Calculated properties

SnSi13 [Imm2], Ga substituting for Si (site 1 of 7), 1 in 26 by r²SCAN -> calculated largest gap near EF 0.368 eV, calculated gap between the highest occupied and lowest unoccupied levels 0.000 eV